| Formula | Space group | Method | Result |
|---|---|---|---|
| Ti$_{4}$PN$_{2}$S | P$\bar{6}$m2 | r2SCAN | imaginary part of the interband dielectric function at 0.5 eV 34; imaginary part of the interband dielectric function at 0.75 eV 37; imaginary part of the interband dielectric function at 1 eV 32; imaginary part of the interband dielectric function at 1.25 eV 34; imaginary part of the interband dielectric function at 1.5 eV 30; imaginary part of the interband dielectric function at 2 eV 19 |
| Y$_{2}$RhSi$_{3}$ | Fmmm | r2SCAN | imaginary part of the interband dielectric function at 3 eV 15; imaginary part of the interband dielectric function at 5 eV 8.8 |